Calculated properties

tetragonal Zn2ZrMg (P4/mmm, #123) by r²SCAN -> ⟨ε2^inter⟩ (800–2500 nm) 18
tetragonal Ga9Sc2Ca (P4/mmm, #123) by r²SCAN -> ⟨ε2^inter⟩ (800–2500 nm) 43
tetragonal NiMnLaGe2 (I-4m2, #119) by r²SCAN -> ⟨ε2^inter⟩ (800–2500 nm) 18
Sn4SbTe5 (I4/m) by r²SCAN+rVV10 -> ⟨ε2^inter⟩ (800–2500 nm) 58
orthorhombic PdBa2Si (Amm2, #38) by r²SCAN -> ⟨ε2^inter⟩ (800–2500 nm) 17
tetragonal Ga4La3Cl (I4/mcm, #140) by r²SCAN -> ⟨ε2^inter⟩ (800–2500 nm) 25
orthorhombic RhY2Se (Cmcm, #63) by r²SCAN -> ⟨ε2^inter⟩ (800–2500 nm) 13
YTa2Fe2 (I4/mmm) by r²SCAN -> ⟨ε2^inter⟩ (800–2500 nm) 34
orthorhombic NiYGe2 (Cmcm, #63) by r²SCAN -> ⟨ε2^inter⟩ (800–2500 nm) 27
ZrAu3Zn (C2/m) by r²SCAN -> ⟨ε2^inter⟩ (800–2500 nm) 31
tetragonal Au2Rb4Cs2O (I4/mmm, #139) by r²SCAN -> ⟨ε2^inter⟩ (800–2500 nm) 6.0
tetragonal Al5Pd2Hf (I4/mmm, #139) by r²SCAN -> ⟨ε2^inter⟩ (800–2500 nm) 27
tetragonal Rh4NiMn5 (P4/mmm, #123) by r²SCAN -> ⟨ε2^inter⟩ (800–2500 nm) 31
rhombohedral Zn8Ca3Sr (R3m, #160) by r²SCAN -> ⟨ε2^inter⟩ (800–2500 nm) 37
RhInGa (Pnma) by r²SCAN -> ⟨ε2^inter⟩ (800–2500 nm) 21
tetragonal Al3GaBa (I4mm, #107) by r²SCAN -> ⟨ε2^inter⟩ (800–2500 nm) 24
orthorhombic IrNi5 (Cmmm, #65) by r²SCAN -> ⟨ε2^inter⟩ (800–2500 nm) 59
monoclinic Ga2Ru2Sr2C (C2/m, #12) by r²SCAN -> ⟨ε2^inter⟩ (800–2500 nm) 22
tetragonal Pt4Fe5 (I4/mmm, #139) by r²SCAN -> ⟨ε2^inter⟩ (800–2500 nm) 37
monoclinic Pd3SrP (Cm, #8) by r²SCAN -> ⟨ε2^inter⟩ (800–2500 nm) 23
tetragonal Sn2Pd9Mg (P4/mmm, #123) by r²SCAN -> ⟨ε2^inter⟩ (800–2500 nm) 43
orthorhombic Al8Ga2Pd3 (Cmmm, #65) by r²SCAN -> ⟨ε2^inter⟩ (800–2500 nm) 43
orthorhombic PdRu5Ta6 (Immm, #71) by r²SCAN -> ⟨ε2^inter⟩ (800–2500 nm) 41
tetragonal ZnIr3Ti2 (P4/mmm, #123) by r²SCAN -> ⟨ε2^inter⟩ (800–2500 nm) 22
orthorhombic AlAu3La2 (Fmmm, #69) by r²SCAN -> ⟨ε2^inter⟩ (800–2500 nm) 40
CaAu3 (Pmmn) by r²SCAN -> ⟨ε2^inter⟩ (800–2500 nm) 28
orthorhombic Hg4BaK (Imm2, #44) by r²SCAN -> ⟨ε2^inter⟩ (800–2500 nm) 26
Sc2IrAuGa4 (Amm2) by r²SCAN -> ⟨ε2^inter⟩ (800–2500 nm) 28
orthorhombic Rh2NiTi2 (Cmc21, #36) by r²SCAN -> ⟨ε2^inter⟩ (800–2500 nm) 50
orthorhombic SnRuPr (Pnma, #62) by r²SCAN -> ⟨ε2^inter⟩ (800–2500 nm) 27
monoclinic CoPaLi2H8 (P2/m, #10) by r²SCAN -> ⟨ε2^inter⟩ (800–2500 nm) 9.1
cubic NbBaO3 by r²SCAN -> ⟨ε2^inter⟩ (800–2500 nm) 0.25